First-principles data

When the (11-20) surface of Cd2MgTe5Zn2 [R3m] (6.7 Å film) is calculated with DFT (LDA), the theoretical band gap is 1.9 eV.